Calculated properties

With r2SCAN+rVV10 with HSE06 band edges, we obtain for R-3m RbSmO2(10-14) on I41/a BaMoO4(112) (remark: 4f levels left out) a VBO (RbSmO2 relative to BaMoO4) of 1.64 eV and a CBO (RbSmO2 relative to BaMoO4) of 1.00 eV.
With r2SCAN+rVV10, we obtain for KI(100) (Fm-3m) on a Ge4As2Te7(0001) (R-3m) substrate a work of separation per unit area of 0.22 J/m2, a shortest interatomic distance across the interface of 3.86 Å and an interface dipole (ID) of -0.18 eV.
With r2SCAN+rVV10, we obtain for the Ni(001)–LaScO3(010) (orthorhombic perovskite type) interface an interface spacing of 1.64 Å.
Calculations on Ta3N5(023) (Cmcm) covered by Pt(100) (Fm-3m) with r2SCAN+rVV10 with HSE06 band edges (remark: this method failed a lab check: a barrier's change between two metals on one substrate) yield an n-type SBH of 0.75 eV and a p-type SBH of 1.49 eV.
With r2SCAN with HSE06 band edges, we obtain for the Ti3Ga/3C-SiC(100) interface (remark: this method failed its lab check) an n-type SBH of 0.24 eV and a p-type SBH of 1.98 eV.
Calculations on Re on diamond(110) with r2SCAN with HSE06 band edges (remark: this method failed its lab check) yield an n-type SBH of 4.26 eV and a p-type SBH of 1.03 eV.
With r2SCAN with HSE06 band edges, we obtain for the Ti3Sb/6H-SiC(000-1) interface (remark: this method failed its lab check) an n-type SBH of 0.67 eV and a p-type SBH of 2.24 eV.
With r2SCAN meta-GGA, we obtain for Rh2Sb on α-Ga2O3(0001) an interfacial energy of 1.61 J/m2.
With r2SCAN+rVV10, we obtain for P4/nmm SnO(001) on Pnnm FeP2(101) a work of separation per unit area of 1.39 J/m2, a shortest interatomic distance across the interface of 2.46 Å and an interface dipole (ID) of -1.36 eV.
With r2SCAN+rVV10 with HSE06 band edges, we obtain for BAs(110) (F-43m) covered by Al(111) (Fm-3m) (remark: this method failed a lab check: a barrier's change between two metals on one substrate) an n-type SBH of 1.32 eV and a p-type SBH of 0.43 eV.
Calculations on amorphous Sc2Si2O7 on 4H-SiC with r2SCAN with hybrid band edges (remark: a learned potential made the glass) yield a hole tunneling barrier of 2.849 eV.
With r2SCAN+rVV10, we obtain for Bi(0001) on MoSi2(110) (molybdenum disilicide structure) an interface separation energy of 1.08 J/m2, a work of adhesion Wad (at most 2γ_metal) of 0.62 J/m2, a contact angle (CA) of 0 ° and an interface spacing of 2.59 Å.
Calculations on GaAs(110) (F-43m) covered by AlInP2(100) (P-4m2) [zincblende (110)] with r2SCAN+rVV10 with dielectric-dependent hybrid r2SCAN band edges (remark: not checked against measurements) yield a VBO (AlInP2 relative to GaAs) of -0.70 eV and a CBO (AlInP2 relative to GaAs) of 0.32 eV. Experimentally, the interface of GaAs with In0.5Al0.5P has a valence band offset of 0.62 eV (GaAs's edge is the higher) and a conduction band offset of 0.31 eV (In0.5Al0.5P's edge is the higher).
With r2SCAN+rVV10 with HSE06 band edges, we obtain for Ga2O3(10-11) (R-3c) covered by ZrTe(10-11) (P-6m2) (remark: this method failed a lab check: a barrier's change between two metals on one substrate) an n-type SBH of 0.35 eV and a p-type SBH of 4.29 eV.
With HSE06 with r2SCAN's spin-orbit shift, we obtain for a phosphorene/BiI3 van der Waals heterostructure a calculated bandgap of BiI3 of 2.164 eV and a calculated bandgap of phosphorene of 1.554 eV.
With r2SCAN with HSE06 band edges, we obtain for the TiN/F-terminated diamond(110) interface (remark: this method failed its lab check) an n-type SBH of 0.25 eV and a p-type SBH of 5.04 eV.
Calculations on RuSi(110) (P2_13) covered by Ru(0001) (P6_3/mmc) with r2SCAN+rVV10 with HSE06 band edges (remark: this method failed a lab check: a barrier's change between two metals on one substrate) yield an n-type SBH of 0.45 eV and a p-type SBH of 0.25 eV.
With HSE06 + spin-orbit coupling, we obtain for the MgS/MgS0.875Te0.125 interface on GaAs(110) a CBO (MgS0.875Te0.125 relative to MgS) of -0.049 eV, a VBO (MgS relative to MgS0.875Te0.125) of -1.044 eV, a calculated bandgap of MgS of 4.532 eV and a calculated bandgap of MgS0.875Te0.125 of 3.440 eV.
With r2SCAN+rVV10 with HSE06 band edges, we obtain for P63mc GaN(11-20) on Fd-3m CoAl2O4(111) a VBO (GaN relative to CoAl2O4) of -0.64 eV and a CBO (GaN relative to CoAl2O4) of -2.53 eV.
Calculations on crystalline W3NbC4 on top of amorphous Al2O3, interfacial oxygen 7 nm⁻² with r2SCAN with HSE06 band edges (remark: a learned potential made the glass; doubtful) yield a p-type SBH of 3.519 eV.
Calculations on KHoS2(10-14) (R-3m) covered by Co2MnSn(100) (Fm-3m) with r2SCAN+rVV10 with HSE06 band edges (remark: this method failed a lab check: a barrier's change between two metals on one substrate; 4f levels left out) yield an n-type SBH of 0.72 eV and a p-type SBH of 2.46 eV.
With r2SCAN meta-GGA, we obtain for MoNi4 on AlGaN2(0001) an interfacial energy of 2.07 J/m2.
With r2SCAN meta-GGA, we obtain for largely disordered IrSc on top of amorphous ZrO2, interfacial oxygen 4.5 nm⁻² (remark: a learned potential made the glass) a vacuum work function of the separated metal slab of 3.672 eV.
With HSE06 + spin-orbit coupling, we obtain for In0.0625Al0.9375Sb/In0.0625Al0.1875Ga0.75As0.25Sb0.75 on GaSb(001) a VBO (In0.0625Al0.9375Sb relative to In0.0625Al0.1875Ga0.75As0.25Sb0.75) of -0.231 eV and a calculated bandgap of In0.0625Al0.9375Sb of 1.402 eV.
With r2SCAN meta-GGA, we obtain for the Na/AlN(000-1) interface an interfacial energy of 1.74 J/m2.
With r2SCAN with HSE06 band edges, we obtain for the TiS/GaN(0001) interface (remark: this method failed its lab check) an n-type SBH of 0.09 eV and a p-type SBH of 3.06 eV.
Calculations on MoB(001) (I4_1/amd) on a V3Sn(100) (Pm-3n) substrate with r2SCAN+rVV10 yield a work of separation per unit area of 4.05 J/m2, a shortest interatomic distance across the interface of 2.18 Å and an interfacial contact potential of 0.97 eV.
With r2SCAN+rVV10, we obtain for a WSi2N4/In2Se3-oct van der Waals heterostructure an Eb of 16.77 meV/Å^2, an interlayer separation of 3.414 Å and an interfacial dipole shift of -0.536 eV.
With r2SCAN+rVV10 with HSE06 band edges, we obtain for SnS2(0001) (P-3m1) covered by BaAg5(0001) (P6/mmm) (remark: this method failed a lab check: a barrier's change between two metals on one substrate) an n-type SBH of 0.25 eV and a p-type SBH of 2.04 eV.
With r2SCAN+rVV10 with HSE06 band edges, we obtain for ZnO2H2(001) (P2_12_12_1) covered by BaSnF6(01-12) (R-3) a VBO (BaSnF6 relative to ZnO2H2) of -2.80 eV and a CBO (BaSnF6 relative to ZnO2H2) of 0.03 eV.
Calculations on the Au(001)–MgAl2O4(001) (spinel type) interface with r2SCAN+rVV10 (remark: this method failed a lab check: a work of adhesion's change between two substrates) yield an interface separation energy of 0.75 J/m2, a work of adhesion Wad (at most 2γ_metal) of 0.75 J/m2 and a contact angle (CA) of 118 °.
Calculations on I-4 ZnAl2Se4(100) on Pnma Sb2S3(100) with r2SCAN+rVV10 with HSE06 band edges yield a VBO (ZnAl2Se4 relative to Sb2S3) of -0.67 eV and a CBO (ZnAl2Se4 relative to Sb2S3) of 0.78 eV.